DFT results

compound & symmetry & case & method & remark & result \\
\hline
the gas-phase reaction GeMe(NMe2)3 → GeMe(NMe2)2 + NMe2 & - & - & ωB97M(2)//PBE0-D3(BJ) & not checked against measurements & bond dissociation enthalpy (BDE) at 298 K 319.1 kJ mol⁻¹ \\
gaseous ZrCl2(NH2)2⁻ & - & doublet, anion of: diamidodichlorozirconium & ωB97X-D3(BJ) & - & ZPE correction 1.374 eV \\
β-Si3N4 & P63/m & Mg on Si's site next to a vacancy of N, charge 0, spin 1/2, on the N site with 3 Si at a mean 1.73 Å, about Cs symmetry, nucleus: Mg with 3 N at 1.93 to 1.94 Å, part of the defect, 3.2 Å from the atom with the most spin & r²SCAN on HSE06 geometries & this charge is never the stable one; the isotropic part lacks core polarization & ²⁵Mg isotropic hyperfine coupling constant -8.16 MHz; anisotropic ²⁵Mg hyperfine coupling constant b (A∥ = a + 2b) -1.55 MHz \\
m-hafnium dioxide & - & As atom occupying a Hf lattice site (As$_{\mathrm{Hf}}$) & DFT-r2SCAN & - & nearest-neighbour As–O distance, charge state +1 1.82 Å; arsenic displacement from the lattice site in the +1 charge state 0.26 Å; nearest-neighbour As–O distance, charge state -1 1.82 Å; arsenic displacement from the lattice site in the -1 charge state 0.39 Å \\
amorphous In-Ga-Zn oxide (In:Ga:Zn = 4:1:1) & - & In atom (bonded to 5 O at 2.09 to 2.22 Å), defect-free, quenched sample 2 & DFT-r2SCAN & such values missed their lab check, which had only other elements; a learned potential made the glass & ¹¹⁵In C_Q 282 MHz; quadrupolar asymmetry parameter η$_Q$ 0.82 \\
ZrF$_4$ (amorphous) & - & reaction Zr* + 4 F* + 3 CH4(g) → Zr vacancy + ZrF(CH3)3(g) + 3 HF(g) at a top Zr atom (originally bonded to 6 F), A = 1.39 nm² per surface cell & r²SCAN+rVV10 & this method missed its lab check on which materials etch; one site of one small amorphous model & overall energy of reaction per atom etched 10.41 eV \\
Cl substituting for one Sc atom at a depth of 4.9 Å in Al/Sc-terminated Al$_3$Sc(111) & - & chlorine relaxes away from the ideal site & RPBE on rescaled rev-vdW-DF2 geometries & the same calculation in rev-vdW-DF2 missed its lab check on pure metals & energy to replace one scandium atom with chlorine, referred to gaseous HCl less half a molecule of H$_2$ and to solid scandium 4.54 eV \\
wurtzite GaN with Lu on 16.7% of the cation sites & - & (0001) film at +3% biaxial strain, one quasi-random Ga40Lu8N48 cell & HSE06 on r²SCAN+rVV10 geometries & this method missed its lab check & theoretical energy gap (counting any defect levels) 2.8 eV \\
the reaction Mo(N(CH3)2)4* → Mo(CH3NCH2)(N(CH3)2)3* + H* on Mo(111) & - & - & r²SCAN+rVV10//rev-vdW-DF2 & the same calculation in rev-vdW-DF2 missed its lab check & E$_a$ from the adsorbed reactant 0.33 eV; E$_a$,app (from the gas-phase reactant) -3.67 eV \\
gaseous WH2F & - & name: fluorodihydridotungsten & B2GP-PLYP-D3(BJ)//ωB97X-D3(BJ) & the doublet is spin-contaminated, so the true gap may differ much & electronic energy of the doublet relative to the quartet 0.51 eV \\
hafnium(IV) silicate & I4$_1$/amd & H interstitial neighboring a H interstitial (H$_{\mathrm{i}}$–H$_{\mathrm{i}}$), lowest formation energy configuration for each q & DD-r²SCAN & not checked against measurements & (2−/0) thermodynamic transition level above the valence band edge 6.40 eV; pressure derivative of the (0/-2) level position above the valence-band maximum 4 meV/GPa; ∂(E$_{CBM}$ − ε(0/-2))/∂P 21 meV/GPa \\
Al(CH$_3$)$_3$Cl(ads) → Al(CH$_3$)$_3$(ads) + Cl(ads) on Al-terminated RuAl(100) & - & - & harmonic transition-state theory on r²SCAN+rVV10//rev-vdW-DF2 & the same calculation in rev-vdW-DF2 missed its lab check on barriers & 300 °C reverse rate constant per site at unit coverages, log10(k/s⁻¹) 11.0 \\
amorphous InGaZnO$_4$ quenched at 270 K/ps & - & O atom (neighbours Ga at 1.83 Å (which has 5 O), Zn at 1.90 Å (4 O), Zn at 1.94 Å (4 O); 3.6 Å from the defect) at an O vacancy holding one H (charge +1; as H on metal; the missing O was bonded to 2 In and 2 Ga; nearest metals Ga at 1.9 Å, In at 2.2 Å, Ga at 2.6 Å, In at 2.8 Å and In at 3.5 Å) & HSE06 on r²SCAN geometries & such values missed their lab check; a learned potential made the glass & ¹⁷O quadrupolar coupling constant C_Q 4.64 MHz; quadrupolar asymmetry parameter η$_Q$ 0.66 \\
gas-phase dissociative electron attachment e⁻ + AuCl(PMe3) → AuCl⁻ + PMe3 & - & - & B2GP-PLYP-D3(BJ)//ωB97X-D3(BJ) & not checked against measurements & thermodynamic threshold energy at 0 K 1.17 eV \\
dissociation of adsorbed Si$_3$H$_8$ into adsorbed SiH$_3$SiH$_2$SiH$_2$ and H on Ni/Si-terminated NiSi(111) at a preadsorbed Si coverage of 2.6 nm⁻² & - & lateral cell area: 1.16 nm² & RPBE//rev-vdW-DF2 & the reactant is unbound in this method, so this means little & E$_a$ from the adsorbed reactant 0.81 eV \\
amorphous 1:3:2 indium-gallium-zinc oxide & - & In atom (with a share of the trapped electrons; neighbours O at 2.13, 2.17 and 2.17 Å; nearest metal Ga at 2.63 Å; 3.52 Å from the defect) at interstitial H (charge -1; as a hydroxyl; nearest metals Zn at 2.6 Å, Ga at 2.6 Å, Ga at 2.7 Å, In at 3.3 Å and In at 3.3 Å) & DFT-r2SCAN & a learned potential made the glass; metals trap two of the electrons, and in HSE06 such forms are almost never as stable as charge +1 & additional s electron count in the atom's sphere compared with its defect-free value 0.22 \\
cubic strontium titanium oxide & - & W interstitial (W$_{\mathrm{i}}$) & DD-RSH-CAM & a lower state may be missing; spin-orbit coupling matters here, and is left out; less sure for a partly filled d or f shell; a charge may not be stable; this method missed its lab check & (4+/5+) thermodynamic transition level above the valence band edge 3.28 eV; (4+/5+) thermodynamic transition level below the conduction band edge 0.99 eV; (3+/4+) thermodynamic transition level above the valence band edge 3.44 eV; (3+/4+) thermodynamic transition level below the conduction band edge 0.82 eV \\
(101) surface of α-cristobalite SiO$_2$ with 4.9 Q³ silanols/nm² & - & band of the antisymmetric Mo-Cl stretch of Cl bonded to Mo (the higher in wavenumber of 2 such; one mode per cell) at the reacting site before the step O-MoCl4* + H2O + H2O → O-MoCl3(OH)* + HCl + H2O (earlier: MoCl5 binds at O-H and loses Cl as HCl), A$_{cell}$ = 1.6 nm² & rev-vdW-DF2 & - & mean internuclear distance r of the bonds taking part in the stretch 2.254 Å \\
SiO* → O* + Si* on Si-terminated tetragonal MoSi$_2$(112) & - & - & RPBE//rev-vdW-DF2 & not checked against measurements; the surface itself rearranges & reaction energy E$_{rxn}$, non-interacting separate adsorbates 0.17 eV \\
interstitial H near a-SiO$_2$ on a-InGaZnO$_4$, model 2 & - & site in a-InGaZnO$_4$ at 0.1 Å from interface no. 1, bound to 1 O in the +1 state and to 1 In plus 1 Zn in the -1 state & DFT-HSE06 & one site in one model & total spin moment in charge state +1 0.00 Bohr magnetons; d$_{min}$ of the H atom (bond to O, q = +1) 0.970 Å; IAO charge of the H atom, charge state +1 0.39 e \\
bixbyite indium sesquioxide & Ia-3 & - & HSE06 (partly with r²SCAN force constants) + 3- and 4-phonon and isotope scattering & not checked against measurements & mean inverse phonon lifetime at 0.5 THz and 300 K 2.1 ns⁻¹; mean inverse phonon lifetime at 1 THz and 300 K 14 ns⁻¹; mean inverse phonon lifetime at 1.5 THz and 300 K 31 ns⁻¹; mean inverse phonon lifetime at 2 THz and 300 K 56 ns⁻¹; mean inverse phonon lifetime at 3 THz and 300 K 120 ns⁻¹; mean inverse phonon lifetime at 4 THz and 300 K 210 ns⁻¹ \\
hydrogen interstitial (H_i) in amorphous Ga-Zn oxide with Ga:Zn = 1:1 & - & structure 5, 162 atoms per cell, E$_F$ = E$_C$, μ = ½E(H$_2$) & HSE06 (relaxed in HSE06) & a learned potential made the glass; not checked against measurements & ΔE$_f$ of the most stable configuration among the sites, q = +1 -0.29 eV; minimum E$_{form}$ over sites (q = -1, non-hydride structures omitted at q = -1) 0.16 eV; formation energy of a hydroxyl with two nearby trapped electrons at the most stable site in charge state -1 -0.17 eV \\
one Pd atom on a free-standing trigonal-prismatic (1H) MoTe$_2$ monolayer missing one Te atom from its upper face & - & adsorbed from below & r²SCAN+rVV10 & - & net atomic charge of Pd from Bader analysis -0.17 e; Hirshfeld magnetic moment of Pd 0.00 Bohr magnetons; N↑ − N↓ 0 Bohr magnetons; shortest palladium–tellurium distance 2.54 Å; shortest palladium–molybdenum distance 2.98 Å \\
iodine–rhenium neutral-atom pair in isolation & - & lowest-energy electronic state found & scalar-relativistic r²SCAN & - & energy spacing of the two most stable electronic configurations identified at an interatomic distance of 1.8 Å 0.57 eV; energy spacing of the two most stable electronic configurations identified at an interatomic distance of 2 Å 0.92 eV; energy spacing of the two most stable electronic configurations identified at an interatomic distance of 2.2 Å 0.47 eV; energy spacing of the two most stable electronic configurations identified at an interatomic distance of 2.4 Å 0.07 eV \\